According to rev-vdW-DF2, CoCl₂* → CoCl* + Cl* on a CoSi(100) slab (Co/Si-terminated) with a preadsorbed Cl coverage of 8.5 nm⁻² (A = 1.17 nm²) (remark: this method missed its lab check on clean surfaces' barriers; the barrier may be too high, as the path starts above the reactants' lowest state; the surface itself rearranges; the layer rearranges into a higher form than its reference, and a lower one may exist; any barrier to entering the layer is left out; only an estimate, as no saddle converged) has an ETS relative to the gas-phase reactant of 0.08 eV.

At the r2SCAN-D4//ωB97X-D3(BJ) level, the gas-phase dissociative electron attachment e⁻ + NbCl4(NHtBu) → NbCl4 + NHtBu⁻ (remark: not checked against measurements) shows a thermochemical threshold at 0 K of 2.01 eV.

According to HSE06 on r2SCAN geometries, a Ga atom (bonded to 5 O; 3.69 Å from the defect) at an O vacancy (charge 0; the missing O was bonded to 2 In and 2 Zn; nearest metals In at 1.8 Å, In at 1.9 Å, Zn at 2.0 Å, Zn at 2.6 Å and Ga at 3.7 Å) in In-Ga-Zn oxide (amorphous, 5:1:6 metal atomic ratio) (remark: such values missed their lab check; a learned potential made the glass) has a ⁷¹Ga quadrupole coupling C_Q (eQV_zz/h) of -10.8 MHz.

According to r2SCAN molecular dynamics, the Si recoil in silicon nitride (Si₃N₄) (β-Si₃N₄ structure, 4-fold coordinated by N, 182-atom supercell at 0 K, PKA direction [-0.54 0.06 0.49 -1], 34° from the nearest bond direction, impact parameter 0.3 Å with the Si atom 3.0 Å ahead, single trajectory at a PKA energy of 97.2 eV) has a PKA displacement magnitude Δr(t = 36.7 fs) of 3.76 Å, a PKA displacement magnitude Δr(t = 55.52 fs) of 4.11 Å, a PKA displacement magnitude Δr(t = 82.2 fs) of 3.72 Å, a PKA displacement magnitude Δr(t = 123.4 fs) of 3.01 Å, a PKA displacement magnitude Δr(t = 184.29 fs) of 3.09 Å and a PKA displacement magnitude Δr(t = 275.06 fs) of 3.65 Å.

According to RPBE//rev-vdW-DF2, the elementary step SiH₄(ads) + Cl(ads) → SiH₃(ads) + HCl(ads) on the Si-terminated (110) surface of Mo₅Si₃ (remark: only an estimate, as no saddle converged) has a reaction barrier referenced to the separately adsorbed reactants of 2.08 eV.

At the transition-state theory on HSE06-D3(BJ)//r2SCAN+rVV10 with a ωB97M-V cluster correction level, the etch step (*O)3Si(OCH3) + HF(g) + H2O(g) → (*O)3SiF + CH3OH(g) + H2O(g) (HF replacing OCH3, with H2O as the proton's relay) on α-cristobalite SiO₂(101) surface with 4.9 OCH₃ groups per nm² (in-plane cell area of 1.63 nm²) (remark: r2SCAN+rVV10 missed its lab check on barriers) shows a log10 of the elementary-step rate constant in s⁻¹ from the adsorbed state at T = 25 °C of -5.0, a log10 of the elementary-step rate constant in s⁻¹ from the adsorbed state at T = 250 °C of 1.9 and a log10 of the elementary-step rate constant in s⁻¹ from the adsorbed state at T = 600 °C of 5.5.

According to DFT (r2SCAN), a Ga vacancy near the interface of HfO2 on GaN(0001) (0.9 Å into the GaN from interface 1, the Ga face, (0001), of GaN against HfO2, at a site bonded to 3 N + 1 O) (remark: one site in one model; a metastable level in HSE06; includes a wider rearrangement of the stack; the same calculation in HSE06 missed its lab check) has an E(0/-1) − EV, with EV of GaN of 0.56 eV.

According to r2SCAN+rVV10, Tb-doped antipolar orthorhombic Pbca HfO₂ with 18.8% Tb on the cation sites and 4.69% charge-compensating O vacancies on the O sites (stress-free, Hf₂₆Tb₆O₆₁ SQS supercell, one configuration) (remark: a more distorted form of the stress-free antipolar phase is lower) has a V per cation of 34.21 Å3.

According to HISS, C on Ga's site with added H near the interface of Al2O3 on GaN(0001) (at a depth of 1.3 Å in GaN, measured from interface 1 between its Ga face (0001) and Al₂O₃) (remark: one site in one model; the passivant doesn't stay bonded at the defect; its depth differs with its charge; not checked against measurements) has an E_bind(H) (relative to the isolated atom, εF at the VBM of GaN, positive if exothermic) of 5.36 eV and a binding energy with respect to free atomic hydrogen for a mid-gap Fermi level in GaN (positive means favourable) of 3.33 eV.

According to RPBE//rev-vdW-DF2, the Si₃H₈* → SiH₃SiH₂* + SiH₃* step on a mixed Ru/Si-terminated CsCl-type RuSi(110) slab carrying 14.4 extra Si atoms per nm² (A = 0.97 nm²) (remark: not checked against measurements; the surface itself rearranges) has a ΔrE for separately adsorbed species of -0.64 eV.

According to PBEsol ΔSCF on r2SCAN geometries, a C atom occupying an O lattice site adjacent to a Ti atom occupying a Zr lattice site (CO–TiZr) in monoclinic zirconia (charge -2, on the O site with 4 Zr at 2.15 to 2.27 Å, atom: C with 1 Ti at 1.90 Å and 3 Zr at 2.17 to 2.22 Å, part of the defect) (remark: such values missed their lab check; less sure, as charge may have moved towards the hole) has a C 1s binding energy minus that of interstitial carbon in charge state +4 of -10.66 eV.

According to HSE06 on r2SCAN geometries, an O atom (bonded to 2 Ga and 1 Zn; 2.82 Å from the defect) at an O vacancy holding one H (charge +1; as H on metal; the missing O was bonded to 2 Ga and 1 Zn; nearest metals Zn at 1.9 Å, Ga at 2.0 Å, Ga at 2.5 Å, Ga at 3.1 Å and Ga at 3.2 Å) in amorphous Ga-Zn-O with Ga:Zn = 2:1 (remark: such values missed their lab check; a learned potential made the glass) has a ¹⁷O quadrupolar coupling constant C_Q of 5.80 MHz.

According to PBEsol on HSE06 geometries, an Os atom occupying a Ga lattice site (OsGa) in gallium nitride (GaN) (charge +2, spin 1/2, about Cs symmetry, nucleus: Ga with 4 N at 1.91 to 2.06 Å, 3.17 Å from the atom with the most spin, mean of 2 alike) has a ⁶⁹Ga quadrupole coupling constant of 35.2 MHz and a N↑ − N↓ in the atom's Voronoi cell of 0.013 electrons.

At the DFT (r2SCAN) level, a Cu atom occupying a Ga lattice site adjacent to the Li interstitial (Cu(Ga)–Liᵢ) in gallium arsenide (GaAs) (minimum-energy configuration at every charge state) shows a relaxation volume ΔV_rel of the 0 charge state of 1.1 Å3, a lowest (most negative or least positive) strain derivative of the formation energy among defect orientations, (001) biaxial tension, q = 0 of -14 meV/%, a largest (most positive or least negative) strain derivative of the formation energy among defect orientations, (001) biaxial tension, q = 0 of -2 meV/%, a dE_f/dε for uniaxial stress ∥ [110] (ε > 0 in tension, q = 0, min. over orientations) of -24 meV/% and a strain derivative of the defect formation energy for uniaxial stress along [110] (tensile strain positive), charge state 0, maximum over defect orientations of 21 meV/%.

At the HSE06 ΔSCF on r2SCAN geometries level, an O atom occupying a N lattice site adjacent to the H interstitial (O(N)–Hᵢ) in hexagonal boron nitride (at the measured lattice, charge 0, atom: N with 3 B at 1.42 to 1.49 Å, 2.3 Å from the defect) (remark: such values missed their lab check) shows an EB(N 1s) − EB(N 1s, perfect crystal) of -0.56 eV.

According to PBEsol on HSE06 geometries, a Sn atom occupying an In lattice site adjacent to the P vacancy (SnIn–VP) in indium phosphide (InP) (charge +1, spin 1/2, about Cs symmetry, nucleus: In with 3 P at 2.55 to 2.58 Å, with the most spin, mean of 2 alike) (remark: this charge is never the stable one; the isotropic part lacks core polarization) has an isotropic part of the ¹¹⁵In hyperfine interaction of 725 MHz and an anisotropic ¹¹⁵In hyperfine interaction constant b (A∥ = a + 2b) of 40.9 MHz.

At the transition-state theory on RPBE with r2SCAN+rVV10's prefactor level, a single Cr adatom at a close-packed step of Ir(100) (remark: the same calculation in r2SCAN+rVV10 missed its lab check on barriers; the prefactor is assumed, and may be tenfold off) shows a single-path rate of adatom descent at the step via atomic exchange at 25 °C of 1e-08 s⁻¹, a single-path rate of adatom descent at the step via atomic exchange at 100 °C of 0.00015 s⁻¹, a single-path rate of adatom descent at the step via atomic exchange at 250 °C of 7.7 s⁻¹ and a single-path rate of adatom descent at the step via atomic exchange at 400 °C of 3200 s⁻¹.

According to PW6B95-D3(BJ)//ωB97X-D3(BJ), an intermediate of the gas-phase ligand exchange NbH3Cp2 + AlCl3 → NbH3CpCl + AlCpCl2 (singlet state, old and new bonds both present) (remark: not checked against measurements) has an enthalpy change from the free reactants at 298 K of 20.5 kJ mol⁻¹.

At the DFT (r2SCAN) level, an O atom (bonded to 4 In; 2.94 Å from the defect) at an O vacancy holding one H (charge +1; as H on metal; the missing O was bonded to 4 In; nearest metals In at 2.0 Å, In at 2.2 Å, In at 2.3 Å, In at 2.6 Å and In at 3.6 Å) in amorphous In-Ga-O with In:Ga = 2:1 (remark: such values missed their lab check; a learned potential made the glass) shows a ¹⁷O quadrupolar coupling constant C_Q of -1.86 MHz and an electric-field-gradient (EFG) asymmetry η of 0.81.

At the r2SCAN+rVV10 level, a gain peak (mostly the B-H stretch of BH bonded to B and Si) in the infrared difference spectrum (after less before, reacting groups only, field normal to the surface, 20 cm-1 line width) of the step Si-H* + B2H6 → Si-B2H5* + H2 on Si(100)-(2×1), with one H on each dimer atom (1.2 nm² cell) (remark: the product may have lower forms) shows a harmonic vibrational frequency of 2610 1/cm.

According to r2SCAN ΔSCF, an In atom (with a share of the trapped electrons; neighbours O at 2.09, 2.17, 2.18 and 2.25 Å; nearest metal In at 3.02 Å; 2.69 Å from the defect) at interstitial H (charge -1; as a hydroxyl; nearest metals Ga at 2.3 Å, In at 2.6 Å, In at 2.7 Å, Ga at 2.7 Å and Ga at 2.7 Å) in amorphous In-Ga-O with In:Ga = 1:1 (remark: not checked against measurements; a learned potential made the glass; metals trap two of the electrons, and in HSE06 such forms are almost never as stable as charge +1; includes a lasting rearrangement of the glass; without the cell's charged background, about 0.2 eV higher per unit of positive charge) has a ΔEB(In 3d) with respect to the pristine-film In average of -0.66 eV.

At the r2SCAN+rVV10 level, the reaction N2H4(g) + H* → N2H3* + H2(g) (exchange with a surface group; the molecule's H atom bonds to the surface group's H atom, and the rest of the molecule stays on the surface) at a surface Al atom on otherwise pristine AlN(10-10) surface (simulation cell of area 1.23 nm²) (remark: the saddle covers only a later part of the step; the saddle may be that of another motion) shows a H–H separation in the transition state (bond formed in the reaction) of 0.77 Å, a saddle-point distance R(N···H) of the bond broken in the reaction of 2.50 Å, a saddle-point distance R(Al···H) of the bond broken in the reaction of 3.66 Å and a lower bound on the imaginary frequency of the transition state of 237 1/cm.

At the PBE0-D3(BJ)/SMD//B3LYP-D4 level, the cleavage of the Si–Si bond in the Si cluster model SiF₃-SiH(SiH₃)₂ by HF in water (1 M etchant, 3 more waters treated explicitly, associative channel) (remark: this method missed its lab check) shows a complexation free energy at 25 °C (reactant complex minus separated reactants) of 24.7 kJ mol⁻¹, an activation free energy ΔG‡ from the isolated reactants to TS1 at 25 °C (H transfer with formation of the Si-F bond) of 33.2 kJ mol⁻¹, a ΔG for forming the first intermediate, an adduct, from the separate reactants at 25 °C of 3.6 kJ mol⁻¹, a free energy of the second transition state (Si–Si bond breaking) with respect to the isolated reactants at 25 °C of 86.5 kJ mol⁻¹, a Gibbs energy of the 2nd intermediate with respect to the infinitely separated reactants at 25 °C (bond ruptured, new group attached to the centre) of 79.4 kJ mol⁻¹ and a relative free energy of the product complex (PC) at 25 °C, with the sum of the isolated reactants set to zero of -68.1 kJ mol⁻¹.

According to DFT (r2SCAN), ZrO₂:(La,V) in the polar Pca2₁ phase, on 3.12% and 3.12% of cation sites respectively (at zero stress, single quasirandom Zr₃₀LaVO₆₄ supercell without domain walls, tensor axes: 1 long axis, 3 along P (P = 0 in fluorite)) (remark: not checked against measurements) has a piezoelectric constant e33 of -1.70 C/m2, a piezoelectric constant e31 of -2.49 C/m2, a piezoelectric constant e32 of -1.94 C/m2, a piezoelectric constant e15 of -0.47 C/m2 and a piezoelectric constant e24 of 0.77 C/m2.

At the r2SCAN+rVV10 level, the band of the bend of NH bonded to two Hf and Mo (the lower in wavenumber of 2 such; one mode per cell) at the reacting site after the step N-H* + MoO2Cl2 → N-MoO2Cl* + HCl on aminated monoclinic HfO₂(001) covered with bridging NH₂ (3.8 per nm²) and bridging OH (3.8 per nm²) (simulation cell of 1.1 nm²) (remark: such values missed their lab check in r2SCAN+rVV10; the product may have lower forms) shows a harmonic vibrational frequency of 707 1/cm.

According to r2SCAN on HSE06 geometries, a Be atom occupying a Ga lattice site adjacent to a Be atom occupying a Ga lattice site (BeGa–BeGa) in beta-gallium oxide (charge -1, spin 1/2, on the Ga site with 4 O at a mean 1.84 Å and the Ga site with 4 O at a mean 1.84 Å, about Cs symmetry, nucleus: O with 3 Ga at 1.84 to 1.94 Å, 2.64 Å from the atom with the most spin) (remark: in a test radical the isotropic part was over 25% off the all-electron value) has an isotropic ¹⁷O hyperfine constant A_iso of -18.4 MHz and a uniaxial hyperfine constant b of the oxygen-17 nucleus (A∥ = a + 2b) of -14.1 MHz.

At the PBEsol on rescaled r2SCAN geometries level, a single He atom inserted into amorphous Ti₃₅Al₁₅N₅₀ (in one cell, at the highest saddle of the easiest endless path, with nearby atoms N 1.95, N 2.04, Ti 2.18, Ti 2.27, Ti 2.60 Å away, without zero-point energy) (remark: not checked against measurements; the glass itself settled at a site, which makes this unsure; for H in metallic glasses such barriers are mostly above the measured ones; a learned potential made the glass) shows an activation energy for diffusion Qd of 2.02 eV.

At the HSE06 on r2SCAN geometries level, an O atom (bonded to 3 In and 1 Ga; 2.41 Å from the defect) at an O vacancy holding one H (charge +1; as H on metal; the missing O was bonded to 2 In and 1 Ga; nearest metals In at 1.8 Å, In at 2.2 Å, Ga at 2.8 Å, In at 3.2 Å and In at 3.6 Å) in In-Ga-Zn oxide (amorphous, 10:1:1 metal atomic ratio) (remark: such values missed their lab check; a learned potential made the glass) shows a ¹⁷O quadrupolar coupling constant C_Q of -3.48 MHz.

At the ωB97M-V/C-PCM//B3LYP-D4 with no outer waters and a literature proton hydration energy level, the dissociation of aqueous [Sn(SO₄)(H₂O)₃] into H⁺ and [Sn(SO₄)(OH)(H₂O)₂]⁻ (ligand, in any protonation state: sulfate) (remark: the same calculation in ωB97M-V/SMD missed its lab check) shows a pK_a at 25 °C of 0.8.

At the r2SCAN+rVV10//rev-vdW-DF2 level, SiH₂Cl₂ on EtCp-precovered (1.9 nm⁻²) Ni/Si-terminated NiSi(111) (A = 1.54 nm²) (remark: the same calculation in rev-vdW-DF2 missed its lab check on clean surfaces; an adsorbed state may be short-lived; the clean surface's cell may differ in width) shows a change in adsorption energy relative to the clean surface (positive = weaker binding) of -0.06 eV.

At the HISS level, a regular O atom near the interface of SiO2 on Si0.75Ge0.25(001) strained to Si (0.5 Å into the amorphous SiO2 from interface 2, total charge +1, reaction: H in a bond of the channel → H on the interface's O) (remark: one path at one site in one model; an end point may not be fully relaxed; more than one step, with one saddle converged; not checked against measurements) shows a reverse barrier of 1.33 eV.

At the r2SCAN on r2SCAN+rVV10 geometries level, a surface O atom (bonded to 2 Ta, and to Ta of the adsorbate; 1.8 Å below the adsorbate-free surface's top heavy atom) beside the adsorbed product of the step O-H* + Ta(NMe2)5 → O-Ta(NMe2)4* + HNMe2 on am-Ta₂O₅ with a surface OH concentration of 4.7 per nm² (areal coverage of 0.79 per square nanometer) (remark: one small patch, and a learned potential made the glass; the surface is metastable, as it has a lower form; the product may have lower forms) shows a Bader atomic charge q(O) in the electronic ground state of -1.26 e and a Bader charge on O in the core-hole state, including the charge of the hole of -0.79 e.